Q: What does r2SCAN give for Al5PSb4 (I-4) (remark: doubtful)?
A: The CBM effective mass is 0.34 m0.

Q: What does r2SCAN give for cubic ZrBaO3 (No. 221) (-1% equibiaxial strain in (110))?
A: The CBM effective mass is 0.51 m0.

Task: estimate the r2SCAN result for C14H12O8S4 (No. 2) (+1.2% uniaxial strain parallel to [100]).
Answer: CBM effective mass 3.24 m0

Q: What does r2SCAN give for ordered MgTe0.2Se0.8 (No. 71) (under biaxial strain of +2% in the (100) plane, other dimensions fixed) (remark: doubtful)?
A: The CBM effective mass is 0.29 m0.